First-principles data

We ran r2SCAN on HSE06 geometries on an Ir substitutional on Al in wurtzite AlN (charge 0, spin 1, about C3v symmetry, nucleus: Al with 4 N at 1.88 to 1.91 Å, 3.21 Å from the atom with the most spin, mean of 3 alike) (remark: the isotropic part lacks core polarization) and found that its isotropic ²⁷Al hyperfine coupling a is 6.52 MHz and its axial ²⁷Al hyperfine coupling b (A∥ = a + 2b) is 0.59 MHz.